First-principles data

formula, system, method, remark, result
amorphous GaZnO_x (Ga/Zn = 1/5), "O atom (bonded to 2 Ga and 2 Zn; 3.89 Å from the defect) at interstitial H (charge +1; as a hydroxyl; nearest metals Zn at 2.3 Å, Zn at 2.4 Å, Zn at 2.4 Å, Ga at 2.6 Å and Zn at 3.1 Å)", HSE06 on r²SCAN geometries, such values missed their lab check; a learned potential made the glass; includes a lasting rearrangement of the glass, ¹⁷O quadrupole coupling C_Q (eQV_zz/h) 3.17 MHz
amorphous In-Ga-Zn oxide (In:Ga:Zn = 1:3:6), "O atom (bonded to 1 In, 1 Ga and 1 Zn; 3.24 Å from the defect) at interstitial H (charge -1; as a hydroxyl; nearest metals Zn at 2.6 Å, Zn at 2.7 Å, Zn at 2.9 Å, Ga at 3.0 Å and In at 3.2 Å)", r2SCAN, "such values missed their lab check; a learned potential made the glass; it may ionize in a larger cell; metals trap two of the electrons, and in HSE06 such forms are almost never as stable as charge +1", ¹⁷O quadrupole coupling C_Q (eQV_zz/h) 5.14 MHz; η (EFG) 0.19
amorphous phase of In-Ga-Zn-O with 3:2:1 cation stoichiometry, "O atom (bonded to 3 In and 1 Zn; 3.55 Å from the defect) at an O vacancy holding one H (charge +1; as H on metal; the missing O was bonded to 1 In, 2 Ga and 1 Zn; nearest metals Ga at 1.9 Å, In at 2.4 Å, Zn at 2.5 Å, Ga at 2.6 Å and Ga at 3.5 Å)", HSE06 on r²SCAN geometries, such values missed their lab check; a learned potential made the glass, ¹⁷O quadrupole coupling C_Q (eQV_zz/h) -2.14 MHz
amorphous InGaO_x (In/Ga = 1/5), "O atom (bonded to 2 In and 2 Ga; 2.80 Å from the defect) at interstitial H (charge +1; as a hydroxyl; nearest metals Ga at 2.5 Å, In at 2.6 Å, Ga at 2.6 Å, Ga at 2.7 Å and In at 2.8 Å)", r2SCAN, such values missed their lab check; a learned potential made the glass, ¹⁷O quadrupole coupling C_Q (eQV_zz/h) -2.58 MHz; η (EFG) 0.41
amorphous phase of In-Ga-Zn-O with 1:4:1 cation stoichiometry, "O atom (bonded to 1 In, 2 Ga and 1 Zn at 1.86 to 2.31 Å), sample 4, generated by quenching, no defect introduced", HSE06 on r²SCAN geometries, such values missed their lab check; a learned potential made the glass, ¹⁷O quadrupole coupling C_Q (eQV_zz/h) -3.59 MHz
amorphous GaZnO_x (Ga/Zn = 1/2), "O atom (bonded to 1 Ga and 3 Zn; 3.43 Å from the defect) at interstitial H (charge -1; as H on metal; nearest metals Zn at 1.6 Å, Ga at 2.9 Å, Zn at 3.0 Å, Zn at 3.2 Å and Ga at 3.4 Å)", LAK on r²SCAN geometries, such values missed their lab check; a learned potential made the glass; usually not the lowest form at this charge, ¹⁷O quadrupole coupling C_Q (eQV_zz/h) 2.64 MHz
amorphous In-Ga oxide (In:Ga = 3:1), "O atom (bonded to 4 In; 2.99 Å from the defect) at an O vacancy (charge +2; the missing O was bonded to 4 In; nearest metals In at 2.2 Å, In at 2.4 Å, In at 2.7 Å, In at 2.7 Å and In at 3.3 Å)", LAK on r²SCAN geometries, such values missed their lab check; a learned potential made the glass; includes a lasting rearrangement of the glass, ¹⁷O quadrupole coupling C_Q (eQV_zz/h) -3.50 MHz
amorphous GaZnO_x (Ga/Zn = 2/1), "O atom (neighbours Ga at 1.86 Å (which has 4 O), Ga at 1.92 Å (5 O), Zn at 1.97 Å (5 O), Zn at 2.16 Å (3 O); 3.04 Å from the defect) at an O vacancy with one H 2.0 Å away (charge -1; as H on metal; the missing O was bonded to 2 Ga and 2 Zn; the metals nearest to the vacant site are Ga at 1.5 Å, Zn at 1.6 Å, Ga at 2.0 Å, Zn at 2.7 Å and Zn at 2.8 Å)", HSE06 on r²SCAN geometries, "such values missed their lab check; a learned potential made the glass; metals trap two of the electrons; the sign means little, as η is near 1", ¹⁷O quadrupole coupling C_Q (eQV_zz/h) -2.39 MHz; η (EFG) 0.98
amorphous phase of In-Ga-Zn-O with 5:1:6 cation stoichiometry, "O atom (bonded to 2 In and 1 Ga at 1.85 to 2.17 Å), sample 6, generated by quenching, no defect introduced", r2SCAN, such values missed their lab check; a learned potential made the glass, ¹⁷O quadrupole coupling C_Q (eQV_zz/h) 3.28 MHz; η (EFG) 0.05
amorphous GaZnO_x (Ga/Zn = 5/1), "O atom (bonded to 2 Ga and 2 Zn; to 2 Ga and 1 Zn without the defect; 3.17 Å from the defect) at an O vacancy with one H 3.9 Å away (charge +1; as H on metal; the missing O was bonded to 3 Ga; the metals nearest to the vacant site are Ga at 1.8 Å, Ga at 2.1 Å, Ga at 2.4 Å, Ga at 2.9 Å and Ga at 3.2 Å)", r2SCAN, such values missed their lab check; a learned potential made the glass, ¹⁷O quadrupole coupling C_Q (eQV_zz/h) 3.73 MHz; η (EFG) 0.87
amorphous InGaO_x (In/Ga = 2/1), "O atom (bonded to 4 In; 3.66 Å from the defect) at an O vacancy holding one H (charge +1; as H on metal; the missing O was bonded to 3 In and 1 Ga; nearest metals In at 2.2 Å, In at 2.2 Å, In at 2.2 Å, Ga at 2.3 Å and Ga at 4.0 Å)", LAK on r²SCAN geometries, such values missed their lab check; a learned potential made the glass, ¹⁷O quadrupole coupling C_Q (eQV_zz/h) -1.89 MHz
amorphous phase of In-Ga-Zn-O with 2:3:1 cation stoichiometry, "O atom (bonded to 2 In and 1 Ga; 3.44 Å from the defect) at interstitial H (charge -1; as H on metal; nearest metals In at 1.9 Å, In at 1.9 Å, In at 2.8 Å, Ga at 3.0 Å and Ga at 3.1 Å)", r2SCAN, such values missed their lab check; a learned potential made the glass; usually not the lowest form at this charge; includes a lasting rearrangement of the glass, ¹⁷O quadrupole coupling C_Q (eQV_zz/h) 5.06 MHz; η (EFG) 0.51
amorphous Ga-Zn oxide (Ga:Zn = 1:1), "O atom (bonded to 2 Ga and 1 Zn at 1.83 to 2.00 Å), defect-free, quenched sample 7", r2SCAN, "such values missed their lab check; a learned potential made the glass; the sign means little, as η is near 1", ¹⁷O quadrupole coupling C_Q (eQV_zz/h) 4.12 MHz; η (EFG) 0.96
amorphous In-Ga-Zn oxide (In:Ga:Zn = 3:1:1), "O atom (bonded to 2 In and 2 Ga at 1.95 to 2.47 Å), defect-free, quenched sample 6", r2SCAN, such values missed their lab check; a learned potential made the glass, ¹⁷O quadrupole coupling C_Q (eQV_zz/h) 1.30 MHz; η (EFG) 0.61
amorphous InGaO_x (In/Ga = 1/2), "O atom (bonded to 1 In and 2 Ga; 1.72 Å from the defect) at interstitial H (charge -1; as a hydroxyl; nearest metals Ga at 2.5 Å, In at 2.6 Å, Ga at 2.8 Å, In at 2.9 Å and Ga at 2.9 Å)", HSE06 on r²SCAN geometries, "such values missed their lab check; a learned potential made the glass; metals trap two of the electrons, and in HSE06 such forms are almost never as stable as charge +1; includes a lasting rearrangement of the glass; the sign means little, as η is near 1", ¹⁷O quadrupole coupling C_Q (eQV_zz/h) -4.16 MHz
amorphous InZnO_x (In/Zn = 1/2), "O atom (bonded to 2 In and 2 Zn; 3.35 Å from the defect) at an O vacancy (charge 0; the missing O was bonded to 2 In and 2 Zn; nearest metals In at 1.5 Å, Zn at 1.9 Å, Zn at 2.4 Å, In at 2.5 Å and Zn at 2.9 Å)", LAK on r²SCAN geometries, such values missed their lab check; a learned potential made the glass; includes a lasting rearrangement of the glass, ¹⁷O quadrupole coupling C_Q (eQV_zz/h) -1.60 MHz